Within ωB97M-V/SMD//B3LYP-D4, the intermediate in the aqueous oxidation of the Ge-Si bond of GeH2-Si on an edge of a ten-atom cage cut from silicon and capped with H, as on a (100) face, with Si elsewhere (a cluster model of SiGe) by H2O2 (3 further explicit waters, etchant at 1 mol/L, multistep oxidation; at this point: with the bond whole) is found to have a Ge-Si Wiberg bond order (bond to the leaving group) of 0.69, an intrinsic atomic orbital charge on the central Ge of -0.12 e and an intrinsic atomic orbital charge on the leaving Si of 0.39 e.
A C atom (in C6H18HfN3; bonded to 3 H and N; C-N 1.46 Å; one of 4 alike) of the adsorbed product of the step Hf(NMe2)3* → Hf(NMe2)2* + NMe2* (earlier: Hf(NMe2)4 dissociates at its bond to NMe2) on clean Ge(100)-p(2×2) with buckled dimers (surface coverage 0.78 nm⁻²) was studied in HSE06 ΔSCF on r2SCAN+rVV10 geometries (remark: its lab check passed, but had no case like this; the product may have lower forms), where its core-level C 1s binding energy (from the vacuum level of the adsorbate-free surface, calibrated to one measured line) equals 291.31 eV.
Within DFT-PBEsol, the amorphous phase of Ru₆₀Mo₁₅N₂₅ (melt-quench model) (remark: a learned potential made the glass) is found to have a density of states at the Fermi level of 0.75 states/(eV atom).
Within DFT (LDA), perovskite PbTiO3 ((111) film at -2% biaxial strain, space group Cm, pseudocubic axes a ≤ b ≤ c) (remark: the same calculation in PBEsol on the r2SCAN+rVV10 structure missed its lab check; functionals give different space groups; one mode may be slightly unstable) is found to have an optical permittivity along a of 7.80, an optical permittivity along b of 7.80 and an optical permittivity along c of 7.75.
Within DFT-PBEsol, the band of the C-H stretch of CH3 bonded to N (the higher in wavenumber of 2 such; 2 modes per cell) at the reacting site after the step SiMe3* → SiMe2* + Me* (earlier: SiMe3(NMe2) dissociates at its bond to NMe2) on bare Ir(111) (1.0 nm² cell) (remark: the product may have lower forms) is found to have a mean length of the stretching bonds of 1.107 Å.
Interstitial Cl in rhombohedral lanthanum aluminate in R3̄c, no. 167 was studied in DFT-HSE06 (remark: a lower state may be missing; the carriers may be the host's own; a charge may not be stable; the guest may have taken a host atom's site; this method missed its lab check), where its highest stable charge equals 2 e.
a C vacancy close to the SiO₂/4H-SiC interface, SiO₂ covering both polar faces of the 4H-SiC (3.1 Å into the 4H-SiC from interface 2, the C face, (000-1), of 4H-SiC against SiO2, at a site bonded to 4 Si, Fermi level at the VBM of 4H-SiC, against graphite) was studied in DFT-r2SCAN (remark: one site in one model; involves a charge that breaks a bond of the interface's own; not checked against measurements), where its formation energy (charge -1) equals 6.35 eV and its formation energy (charge -2) equals 8.81 eV.
Within B2GP-PLYP-D3(BJ)//ωB97X-D3(BJ), the gas-phase ion-pair formation e⁻ + Si(NMe2)2 → Si(NMe2)⁻ + NMe2⁺ (rearranged) + e⁻ (remark: not checked against measurements; a ground state's spin is unsure) is found to have a thermochemical threshold energy at 0 K of 9.18 eV.
A Zr–C defect pair (Zr_{Al}–C_{Al}) in alpha-alumina (charge +1, spin 1/2, about C3 symmetry, nucleus: O with 4 Al at 1.84 to 2.00 Å, 3.86 Å from the atom with the most spin, mean of 3 alike) was studied in DFT-HSE06 (remark: this charge is never the stable one), where its principal ¹⁷O hyperfine value (smallest in size) equals -5.43 MHz, its principal ¹⁷O hyperfine value (middle in size) equals -5.45 MHz, its principal ¹⁷O hyperfine value (largest in size) equals -7.81 MHz and its core-polarization part of the isotropic ¹⁷O hyperfine coupling equals 0.42 MHz.
boron arsenide in F4̄3m, no. 216 (relaxed [111] tensile loading at a fixed hydrostatic pressure of 8 GPa, with the pressurized crystal as the stress and strain reference) was studied in DFT-r2SCAN, where its stiffness of the softest long-wavelength acoustic wave (at 15% tensile strain) equals 58.6 GPa.
A Te–Bi defect pair (Te_{Si}–Bi_{Si}) in silicon (M_tot = 1 μ_B at q = +2, M_tot = 0 μ_B at q = +1) was studied in DFT-r2SCAN (remark: one charge is never the lowest (negative U); it has rearranged away from the named sites; the pair isn't bound at some charges; one charge would lose its carrier to a band), where its mass-weighted displacement ΔQ between the charge states (+2/+1) equals 8.95 amu^½ Å and its largest displacement of an atom between the charge states (+2/+1) equals 0.58 Å.
Within r2SCAN ΔSCF, a vacancy–Na defect pair (V_{Zn}–Na_{Zn}) in zinc-blende ZnS (charge -1, atom: Na with 5 S at 2.61 to 2.89 Å and 2 Zn at 2.97 Å, part of the defect) (remark: such values missed their lab check, which had only other elements) is found to have a core-level Na 1s binding-energy shift (relative to Na on Zn's site at charge -1) of 0.89 eV, an initial-state part of the Na 1s shift (relative to Na on Zn's site at charge -1) of 0.75 eV and a final-state (screening) part of the Na 1s shift (relative to Na on Zn's site at charge -1) of 0.14 eV.
Within DD-r2SCAN, interstitial B in BN in F-43m (net spin 0 μB at charge +1 and 1 μB at charge 0, in a metastable form at charge 0) (remark: such values missed their lab check) is found to have a relaxation energy (charge +1, from the geometry of charge 0) of 0.91 eV, a Huang Rhys factor (charge +1, from the geometry of charge 0) of 9.3, an effective phonon energy (charge +1, along the +1/0 configuration coordinate) of 91 meV, a relaxation energy (charge 0, from the geometry of charge +1) of 0.58 eV, a Huang Rhys factor (charge 0, from the geometry of charge +1) of 6.3 and an effective phonon energy (charge 0, along the +1/0 configuration coordinate) of 81 meV.
The band of the torsion of OH bonded to Si (one mode per cell) at the reacting site after the step O-H* + Hf(OiPr)4 → O-Hf(OiPr)3* + iPrOH on hydroxylated (101) face of α-cristobalite SiO₂ with 4.9 OH nm⁻² present as single silanols (in-plane cell area of 1.6 nm²) was studied in r2SCAN+rVV10 (remark: not checked against measurements; the product may have lower forms), where its infrared intensity (per cell, field normal to the surface) equals 3.5 km/mol.
An In atom (bonded to 6 O at 2.13 to 2.30 Å) in amorphous In-Zn oxide (In:Zn = 5:1) (defect-free, quenched sample 5) was studied in DFT-r2SCAN (remark: such values missed their lab check, which had only other elements; a learned potential made the glass), where its quadrupole coupling C_Q of ¹¹⁵In equals 144 MHz and its field-gradient asymmetry η equals 0.33.
A surface O atom (bonded to H and Ga, and to Zn of the adsorbate; 0.2 Å below the adsorbate-free surface's top heavy atom; one of 2 alike) beside the adsorbed product of the step O-H* + O-ZnEt* → (O)2Zn* + C2H6 (earlier: ZnEt2 binds at O-H and loses Et as C2H6) on (010) β-Ga₂O₃ hydroxylated to 5.8 bridging and 5.8 terminal OH/nm² (surface coverage 0.73 nm⁻²) was studied in r2SCAN on r2SCAN+rVV10 geometries (remark: the product may have lower forms), where its Bader charge of O (ground state) equals -1.26 e and its Bader charge of O (with the core hole, counting its charge) equals -0.80 e.
Interstitial Ni in monoclinic hafnium oxide (M_tot = 1 μ_B at q = -1, M_tot = 0 μ_B at q = -2) was studied in DFT-r2SCAN (remark: one charge is never the lowest (negative U); one vibration describes it poorly; the host also self-traps holes; from an extrapolated curve; such barriers missed their lab check, and real ones can be far lower), where its Marcus capture barrier (hole capture at charge -2) equals 1.44 eV.
GaAs (space group F-43m) doped with 6.9×10²⁰ cm⁻³ B occupying 3.12% of the Ga sublattice (periodically repeated neutral dopants, lattice constants fixed at the undoped r2SCAN values) was studied in DFT-r2SCAN (remark: not checked against measurements), where its computed change in the band gap from the dopants' lattice strain alone equals 0.115 eV.
Within harmonic transition-state theory on rev-vdW-DF2, Rh(CH₂CHCH₂)₃* + H* → Rh(CH₂CHCH₂)₂* + CH₃CHCH₂* on Rh(111) (remark: this method missed its lab check on barriers; the barrier may be far too high, as the path may not begin at the reactant's lowest pose; only an estimate, as no saddle converged) is found to have a log10 of the forward rate constant in s⁻¹ (200 °C, per site at unit coverages) of 4.0, a log10 of the forward rate constant in s⁻¹ (300 °C, per site at unit coverages) of 5.7, a log10 of the forward rate constant in s⁻¹ (400 °C, per site at unit coverages) of 6.9 and a log10 of the backward rate constant in s⁻¹ (300 °C, per site at unit coverages) of -7.8.
Within r2SCAN on HSE06 geometries, Al on Ga's site next to Ca on Ga's site in wurtzite GaN in P63mc (charge 0, spin 1/2, about C1 symmetry, nucleus: Ga with 4 N at 1.93 to 1.95 Å, 3.38 Å from the atom with the most spin) is found to have a quadrupole coupling eQVzz/h of ⁶⁹Ga of -3.36 MHz and a net spin on the atom (in its Voronoi cell) of -0.002 electrons.
Nb solute substituting for Ag at the edge dislocation with Burgers vector 1/2⟨110⟩ in silver in Fm3̄m, no. 225 (1/2⟨110⟩(111) slip system, dislocation line along ⟨112⟩, one defect every 9.9 Å along the dislocation) was studied in RPBE on PBEsol geometries (remark: the same calculation in r2SCAN missed its lab check; only the best place tried, as it's hardly bound or is repelled), where its binding energy to the dislocation (positive if they attract) equals -0.03 eV.
a Si vacancy with added 3 H near the interface of Si2N2O on Si(001) (3.5 Å into the Si from interface 1) was studied in HISS (remark: one site in one model; a nearby site is lower; a lower state of another sort isn't counted; a broken-symmetry spin state; an unsure charge correction; not checked against measurements), where its binding energy (positive if bound) relative to 3 free H atoms (charge +2 before and after) equals 12.10 eV and its binding energy (positive if bound) relative to 3 free H atoms (charge -1 before and after) equals 9.94 eV.
Within HISS, a vacancy–Mg defect pair (V_{C}–Mg_{C}) in cubic diamond (carbon) (net spin moment: 0 μB for charge 0, 1 μB for charge -1, metastable defect configuration for charge -1) (remark: may be a broken-symmetry spin state; such values missed their lab check) is found to have a relaxation energy (charge 0, from the geometry of charge -1) of 0.21 eV, a Huang Rhys factor (charge 0, from the geometry of charge -1) of 2.7, an effective phonon energy (charge 0, along the 0/-1 configuration coordinate) of 76 meV, a relaxation energy (charge -1, from the geometry of charge 0) of 0.21 eV, a Huang Rhys factor (charge -1, from the geometry of charge 0) of 2.7 and an effective phonon energy (charge -1, along the 0/-1 configuration coordinate) of 80 meV.
the reaction Mo(PhEt)2* + O* → Mo(PhEt)* + cyclo[C(CH2CH3)(O)CHCHCHCHCH]* on Mo(110) precovered with 9.1 O per nm² (1.75 nm² cell, PhEt: ethylbenzene) was studied in harmonic transition-state theory on rev-vdW-DF2 (remark: this method missed its lab check on clean surfaces' barriers; includes a transfer of charge that depends on the cell, and is probably overstated; the path may rise further; only an estimate, as no saddle converged; may be too fast, as any rise to the separated fragments isn't counted), where its log10 of the forward rate constant in s⁻¹ (200 °C, per site at unit coverages) equals -4.0, its log10 of the forward rate constant in s⁻¹ (300 °C, per site at unit coverages) equals -1.1 and its log10 of the forward rate constant in s⁻¹ (400 °C, per site at unit coverages) equals 0.8.
Within HSE06 on r2SCAN+rVV10 geometries, polar o-ZrO₂ co-doped on the cation sublattice with Sc (12.5%) and W (6.25%) (zero stress, one Zr₂₆Sc₄W₂O₆₄ SQS supercell, best unconstrained minimum-energy path found for switching 32 f.u.) (remark: not checked against measurements) is found to have a switching barrier of 9.9 meV per formula unit.
An O atom (neighbours Zn at 1.86 Å (which has 3 O), Zn at 1.95 Å (4 O), Zn at 2.02 Å (4 O), Zn at 2.12 Å (5 O); 2.69 Å from the defect) at an O vacancy (charge +2; the missing O was bonded to 1 In and 3 Zn; nearest metals Zn at 2.2 Å, Zn at 2.4 Å, Zn at 2.4 Å, In at 2.6 Å and Zn at 3.1 Å) in amorphous In-Zn oxide (In:Zn = 1:3) (1 eV broadening, energy scale calibrated to ZnO's measured peak) was studied in r2SCAN with half a core hole (remark: such values missed their lab check; a learned potential made the glass), where its onset of the O K-edge absorption (where the cross-section reaches 0.25 Mb) equals 531.23 eV, its centroid of the O K-edge absorption (over 528 to 548 eV) equals 539.25 eV, its peak energy of the O K-edge absorption (1st of 5 peaks) equals 534.8 eV, its peak energy of the O K-edge absorption (2nd of 5 peaks) equals 537.5 eV, its peak energy of the O K-edge absorption (3rd of 5 peaks) equals 540.4 eV and its peak energy of the O K-edge absorption (4th of 5 peaks) equals 543.1 eV.
Within HSE06 on r2SCAN geometries, an O atom (neighbours Ga at 1.86 Å (which has 4 O), Ga at 1.87 Å (4 O), Ga at 1.88 Å (4 O); 3.59 Å from the defect) at an O vacancy holding one H (charge +1; as H on metal; the missing O was bonded to 2 Ga and 1 Zn; nearest metals Zn at 1.7 Å, Ga at 1.8 Å, Ga at 3.1 Å, Ga at 3.3 Å and Ga at 3.3 Å) in amorphous Ga-Zn oxide (Ga:Zn = 2:1) (remark: such values missed their lab check; a learned potential made the glass) is found to have a quadrupole coupling C_Q of ¹⁷O of 5.82 MHz and a field-gradient asymmetry η of 0.16.
Within PBE0-D3(BJ) on r2SCAN+rVV10 geometries, the reaction Si-O + NH3 → Si-NH2 + H-O of one molecule with one Si-O bond in BSG (Si₃₀B₈O₇₂, B:Si = 4:15) (cleavage of one 1.62 Å bond chosen for a low-lying transition state, between an attacked Si bonded to 4 O and a leaving O bonded to 1 B and 1 Si with a bond angle of 126°) (remark: not checked against measurements; the glass is a bond-switching model) is found to have an energy of the molecule beside the bond before it reacts (relative to the free gas and the empty glass) of -0.18 eV.
Within DD-r2SCAN, a F–Y defect pair (Fᵢ–Y_{Zr}) in baddeleyite (zirconia) (most stable geometry for each charge state) (remark: not checked against measurements) is found to have a lowest principal value of the elastic dipole (positive if it expands the crystal) (charge -2, Fermi level at the valence band top) of 8.8 eV, a middle principal value of the elastic dipole (positive if it expands the crystal) (charge -2, Fermi level at the valence band top) of 10.9 eV and a highest principal value of the elastic dipole (positive if it expands the crystal) (charge -2, Fermi level at the valence band top) of 17.2 eV.
The etch step Cl2(g) → Cl (on 1 O and 1 Zn) + Cl (on 2 Zn), with the surface's Zn-O formed, and Zn-O parted (Cl2 breaking its Cl-Cl bond) on bare wz-ZnO(101̄0) slab (simulation cell of 1.34 nm²) was studied in RPBE//r2SCAN+rVV10 (remark: not checked against measurements), where its adsorption energy before reaction (negative if bound) equals -0.27 eV and its reaction energy (from the separated reactants to the product) equals -0.58 eV.
An O atom (bonded to 3 In and 1 Zn; 3.68 Å from the defect) at interstitial H (charge +1; as a hydroxyl; nearest metals In at 2.8 Å, Zn at 2.8 Å, In at 2.9 Å, Ga at 3.4 Å and In at 3.7 Å) in amorphous InGaZnO_x (In/Ga/Zn molar ratio 10/1/1) was studied in DFT-r2SCAN (remark: not checked against measurements; a learned potential made the glass; includes a lasting rearrangement of the glass; without the cell's charged background, about 0.2 eV higher per unit of positive charge; with the core hole its sign may differ), where its initial-state O 1s binding-energy shift (relative to its element's mean in the defect-free film) equals 0.63 eV and its initial-state O 1s binding-energy shift (relative to the same atom without the defect) equals -0.15 eV.
the MoSi₂(110) surface step SiClCH₃(a) → SiCH₃(a) + Cl(a) (tetragonal phase, Mo/Si-terminated) was studied in RPBE//rev-vdW-DF2, where its activation barrier from the adsorbed reactant equals 0.02 eV.